When BaSr₂CaO₄ in Cmmm, #65 is calculated with HSE, the average nearest-neighbor distance around Ca (CN = 6) is 2.484 Å.

When Ca2MgCdO4 in Cmmm is calculated with r²SCAN, the average nearest-neighbor distance around Ca (CN = 6) is 2.323 Å.

When BaSrCa₂S₄ in Cmmm, #65 is calculated with r²SCAN, the average nearest-neighbor distance around Ca (CN = 6) is 3.001 Å.

We ran HSE on BaCa5HfO8 in Immm and found that its average nearest-neighbor distance around Ca (CN = 6) is 2.438 Å.